First-principles data

Calculations on tetragonal zinc thiogallate (ZnGa$_{2}$S$_{4}$) (No. 82) (on the lattice of ZnGa2Se4) with LDA (remark: doubtful) yield a hole eff. mass (directional harmonic avg.) of 0.495 m0. With PBE+D3(BJ), we obtain for orthorhombic Li$_{3}$AgAuH$_{5}$ (No. 44) a polycrystalline shear modulus in the Voigt-Reuss-Hill approximation of 17.16 GPa, a Hill-averaged Young's modulus of 45.25 GPa, a Poisson's ratio (Voigt–Reuss–Hill average) of 0.318, a v$_{L}$ (polycrystal) of 3.288 km/s and a speed of sound (shear waves, polycrystal) of 1.698 km/s.